With r²SCAN+rVV10, we obtain for monoclinic RbAg2CuTe2 (C2/m) an electron occupation of the 4p subshell per rubidium atom of 6.0, an occupied Rb 4p band centre relative to the VBM of -12.05 eV, an electron occupation of the 4d subshell per silver atom of 9.9, an occupied Ag 4d band centre relative to the VBM of -4.68 eV, an electron occupation of the 3d subshell per copper atom of 9.8 and an occupied Cu 3d band centre relative to the VBM of -2.47 eV.